First-principles data

At the rev-vdW-DF2 level, monoclinic molybdenum vanadium platinum telluride (MoVPt2Te8) (#3) shows an atomic volume of 26 A^3/atom. At the WC level, monoclinic GaBi (gallium bismuthide) (#10) shows a density of states within about 0.2 eV of the Fermi energy of 0.483 states/eV per atom and a mean Fermi velocity ⟨vF⟩ of 10.12 10⁵ m/s. According to MACE-MPA-0 (machine-learned potential), rhombohedral cerium iron oxide (CeFeO3) (#167) (remark: without LO-TO splitting) has a highest Γ-point phonon frequency of 518 cm^-1. At the hybrid DFT (HSE06) level, orthorhombic AgGe2As3 (#44) shows an atomic volume of 24 A^3/atom. According to GAM, Ti3Co2RuSi3 (Cm) (remark: doubtful: it includes the strain energy of another functional's geometry) has a formation enthalpy of -0.1 eV/atom. According to r²SCAN+rVV10, monoclinic rhenium molybdenum telluride (Re2MoTe6) (#12) has a shortest Mo nearest-neighbour distance of 2.753 Å and a d_max from Mo to its first coordination shell of 3.462 Å. At the HSE06+BSE level, monoclinic TiGeO4 (#12) (C2/m atomic arrangement with 25% mixed pairs) shows an Eb (lowest direct exciton) of 0.908 eV, an optical gap (lowest bright exciton) of 4.015 eV, a threshold energy for strong absorption (10 per micrometer) of 3.878 eV, a R at 589 nm of 14.58 % and a refractive index at 589 nm of 2.235. At the SCAN level, Ti3Ru (Fm-3m) (at 10 GPa) shows a magnetic moment per atom of 0.7 Bohr magnetons per atom.